Zr₃Cu₄Si₄ (space group Immm, no. 71), r2SCAN structure, axes a < b < c by LAK + Boltzmann transport with a constant mean free path (remark: the same calculation in r2SCAN missed its lab check) => 295 K Hall concentration (unsigned, from the mean Hall coefficient) 2.46 ×10²² cm⁻³, μ_Hall/ℓ (T = 295 K, MFP ℓ in nm) 1.38 cm² V⁻¹ s⁻¹
Lu₃Cu₄Ge₄ (space group Immm, no. 71), r2SCAN structure, axes a < b < c by r²SCAN + Boltzmann transport with a constant mean free path (remark: this method missed its lab check; so anisotropic that a polycrystal's value can lie far from the mean) => 295 K Hall concentration (unsigned, from the mean Hall coefficient) 0.923 ×10²² cm⁻³, μ_Hall/ℓ (T = 295 K, MFP ℓ in nm) 2.27 cm² V⁻¹ s⁻¹
Sc₃TlC (space group Pm-3m, no. 221), r2SCAN structure by LAK + Boltzmann transport with a constant mean free path (remark: the same calculation in r2SCAN missed its lab check; its Fermi surface is small, so slight doping could change this greatly) => 295 K Hall concentration (unsigned, from the mean Hall coefficient) 0.0338 ×10²² cm⁻³, μ_Hall/ℓ (T = 295 K, MFP ℓ in nm) 6.08 cm² V⁻¹ s⁻¹
HfOs₂ (space group P6₃/mmc, no. 194), r2SCAN structure by r²SCAN + Boltzmann transport with a constant mean free path (remark: this method missed its lab check; the bands' parts of the mean Hall coefficient nearly cancel, so unequal scattering could change even its sign) => 295 K Hall concentration (unsigned, from the mean Hall coefficient) 6.35 ×10²² cm⁻³, μ_Hall/ℓ (T = 295 K, MFP ℓ in nm) 0.616 cm² V⁻¹ s⁻¹
Mg₃Pt₂Al (space group Fd-3m, no. 227), r2SCAN structure by LAK + Boltzmann transport with a constant mean free path (remark: the same calculation in r2SCAN missed its lab check) => 295 K Hall concentration (unsigned, from the mean Hall coefficient) 5.68 ×10²² cm⁻³, μ_Hall/ℓ (T = 295 K, MFP ℓ in nm) 0.621 cm² V⁻¹ s⁻¹
FeB-type HfSi, r2SCAN structure, axes b < c < a by HSE06 + Boltzmann transport with a constant mean free path (remark: the same calculation in r2SCAN missed its lab check) => 295 K Hall concentration (unsigned, from the mean Hall coefficient) 0.539 ×10²² cm⁻³, μ_Hall/ℓ (T = 295 K, MFP ℓ in nm) 3.50 cm² V⁻¹ s⁻¹
La₂Rh₃Si₅ (space group Ibam, no. 72), r2SCAN structure, axes c < a < b by HSE06 + Boltzmann transport with a constant mean free path (remark: the same calculation in r2SCAN missed its lab check) => 295 K Hall concentration (unsigned, from the mean Hall coefficient) 1.52 ×10²² cm⁻³, μ_Hall/ℓ (T = 295 K, MFP ℓ in nm) 1.64 cm² V⁻¹ s⁻¹
D019 MoIr₃, r2SCAN structure by LAK + Boltzmann transport with a constant mean free path (remark: the same calculation in r2SCAN missed its lab check) => 295 K Hall concentration (unsigned, from the mean Hall coefficient) 17.6 ×10²² cm⁻³, μ_Hall/ℓ (T = 295 K, MFP ℓ in nm) 0.379 cm² V⁻¹ s⁻¹
Pd5Cu5B2 (space group F-43m), r2SCAN structure by r²SCAN + Boltzmann transport with a constant mean free path (remark: this method missed its lab check; may not be converged; the bands' parts of the mean Hall coefficient nearly cancel, so unequal scattering could change even its sign) => 295 K Hall concentration (unsigned, from the mean Hall coefficient) 3.14 ×10²² cm⁻³, μ_Hall/ℓ (T = 295 K, MFP ℓ in nm) 0.881 cm² V⁻¹ s⁻¹
Ca₃Ni₄Ga₄ (space group I-43m, no. 217), r2SCAN structure by r²SCAN + SOC + Boltzmann transport with a constant mean free path (remark: the same calculation in r2SCAN missed its lab check) => 295 K Hall concentration (unsigned, from the mean Hall coefficient) 1.88 ×10²² cm⁻³, μ_Hall/ℓ (T = 295 K, MFP ℓ in nm) 1.43 cm² V⁻¹ s⁻¹
delta-Ni₂Al₃, r2SCAN structure by PBEsol + Boltzmann transport with a constant mean free path (remark: the same calculation in r2SCAN missed its lab check) => 295 K Hall concentration (unsigned, from the mean Hall coefficient) 2.87 ×10²² cm⁻³, μ_Hall/ℓ (T = 295 K, MFP ℓ in nm) 1.61 cm² V⁻¹ s⁻¹
Pb₂Bi₂Te₅ (space group P-3m1, no. 164), r2SCAN structure by LAK + Boltzmann transport with a constant mean free path (remark: the same calculation in r2SCAN missed its lab check; without dispersion, so weakly bound layers or chains may lie too far apart; its Fermi surface is small, so slight doping could change this greatly; it has a gap, or nearly one, in some functional, so may be no metal; so anisotropic that a polycrystal's value can lie far from the mean) => 295 K Hall concentration (unsigned, from the mean Hall coefficient) 0.0228 ×10²² cm⁻³, μ_Hall/ℓ (T = 295 K, MFP ℓ in nm) 6.74 cm² V⁻¹ s⁻¹
Zr₃Te (space group I-4, no. 82), r2SCAN structure by r²SCAN + SOC + Boltzmann transport with a constant mean free path (remark: the same calculation in r2SCAN missed its lab check) => 295 K Hall concentration (unsigned, from the mean Hall coefficient) 6.73 ×10²² cm⁻³, μ_Hall/ℓ (T = 295 K, MFP ℓ in nm) 0.216 cm² V⁻¹ s⁻¹
BaNi2Al9 (space group P6/mmm), r2SCAN structure by PBEsol + Boltzmann transport with a constant mean free path (remark: the same calculation in r2SCAN missed its lab check) => 295 K Hall concentration (unsigned, from the mean Hall coefficient) 16.2 ×10²² cm⁻³, μ_Hall/ℓ (T = 295 K, MFP ℓ in nm) 0.208 cm² V⁻¹ s⁻¹
SrNi₂Ge₂ (space group I4/mmm, no. 139), r2SCAN structure by HSE06 + Boltzmann transport with a constant mean free path (remark: the same calculation in r2SCAN missed its lab check) => 295 K Hall concentration (unsigned, from the mean Hall coefficient) 25.2 ×10²² cm⁻³, μ_Hall/ℓ (T = 295 K, MFP ℓ in nm) 0.235 cm² V⁻¹ s⁻¹
Ta₅Ge₃B (space group P6₃/mcm, no. 193), r2SCAN structure by HSE06 + Boltzmann transport with a constant mean free path (remark: the same calculation in r2SCAN missed its lab check) => 295 K Hall concentration (unsigned, from the mean Hall coefficient) 15.9 ×10²² cm⁻³, μ_Hall/ℓ (T = 295 K, MFP ℓ in nm) 0.238 cm² V⁻¹ s⁻¹
SrNi₂Ge (space group P6₃/mmc, no. 194), r2SCAN structure by HSE06 + Boltzmann transport with a constant mean free path (remark: the same calculation in r2SCAN missed its lab check; so anisotropic that a polycrystal's value can lie far from the mean) => 295 K Hall concentration (unsigned, from the mean Hall coefficient) 8.59 ×10²² cm⁻³, μ_Hall/ℓ (T = 295 K, MFP ℓ in nm) 0.676 cm² V⁻¹ s⁻¹
Ba₇Al₁₃ (space group P-3m1, no. 164), r2SCAN structure by PBEsol + Boltzmann transport with a constant mean free path (remark: the same calculation in r2SCAN missed its lab check; so anisotropic that a polycrystal's value can lie far from the mean) => 295 K Hall concentration (unsigned, from the mean Hall coefficient) 0.702 ×10²² cm⁻³, μ_Hall/ℓ (T = 295 K, MFP ℓ in nm) 2.96 cm² V⁻¹ s⁻¹
Heusler Pd₂ZrAl, r2SCAN structure by r²SCAN + Boltzmann transport with a constant mean free path (remark: this method missed its lab check; the lattice has imaginary phonons at 295 K in one or more functionals; the bands' parts of the mean Hall coefficient nearly cancel, so unequal scattering could change even its sign) => 295 K Hall concentration (unsigned, from the mean Hall coefficient) 98.2 ×10²² cm⁻³, μ_Hall/ℓ (T = 295 K, MFP ℓ in nm) 0.0573 cm² V⁻¹ s⁻¹
Bi₇Cu₄S₁₂ (space group C2/m, no. 12), r2SCAN structure, axes b < c < a by PBEsol + Boltzmann transport with a constant mean free path (remark: the same calculation in r2SCAN missed its lab check; so anisotropic that a polycrystal's value can lie far from the mean) => 295 K Hall concentration (unsigned, from the mean Hall coefficient) 0.118 ×10²² cm⁻³, μ_Hall/ℓ (T = 295 K, MFP ℓ in nm) 7.24 cm² V⁻¹ s⁻¹
Ni₂CuSb (space group Fm-3m, no. 225), r2SCAN structure by LAK + Boltzmann transport with a constant mean free path (remark: the same calculation in r2SCAN missed its lab check; the lattice has imaginary phonons at 295 K in one or more functionals) => 295 K Hall concentration (unsigned, from the mean Hall coefficient) 10.8 ×10²² cm⁻³, μ_Hall/ℓ (T = 295 K, MFP ℓ in nm) 0.762 cm² V⁻¹ s⁻¹
Pd₅B₂ (space group C2/c, no. 15), r2SCAN structure, axes b < c < a by r²SCAN + SOC + Boltzmann transport with a constant mean free path (remark: the same calculation in r2SCAN missed its lab check) => 295 K Hall concentration (unsigned, from the mean Hall coefficient) 6.03 ×10²² cm⁻³, μ_Hall/ℓ (T = 295 K, MFP ℓ in nm) 0.669 cm² V⁻¹ s⁻¹
PdSn₃ (space group Cmce, no. 64), r2SCAN structure, axes b < c < a by HSE06 + Boltzmann transport with a constant mean free path (remark: the same calculation in r2SCAN missed its lab check) => 295 K Hall concentration (unsigned, from the mean Hall coefficient) 3.84 ×10²² cm⁻³, μ_Hall/ℓ (T = 295 K, MFP ℓ in nm) 0.879 cm² V⁻¹ s⁻¹
Ca₃Pd (space group Pnma, no. 62), r2SCAN structure, axes c < a < b by PBEsol + Boltzmann transport with a constant mean free path (remark: the same calculation in r2SCAN missed its lab check; the mean Hall coefficient's sign depends on the scattering that is assumed) => 295 K Hall concentration (unsigned, from the mean Hall coefficient) 1.53 ×10²² cm⁻³, μ_Hall/ℓ (T = 295 K, MFP ℓ in nm) 1.37 cm² V⁻¹ s⁻¹